First-principles data

* GaP (gallium monophosphide), phosphorus antisite on the gallium site (PGa), charge +1, spin 1/2, about C3v symmetry, nucleus: P with 4 P at 2.25 to 2.57 Å, part of the defect, 2.57 Å from the atom with the most spin: HSE06 hybrid DFT (remark: the isotropic part lacks core polarization) smallest-magnitude principal value of the ³¹P hyperfine tensor 2238 MHz, middle principal phosphorus-31 HFC value by magnitude 2238 MHz, ³¹P principal hyperfine coupling constant (largest in magnitude) 2325 MHz